r²SCAN+rVV10 predicts that SiH3(NMe2) adsorbed on Ge(100)-(2×1), with one H on each dimer atom (molecular adsorbate, areal density 0.78 nm⁻²) has a shortest nonbonded Si···H distance between adsorbate Si and surface H of 2.92 Å.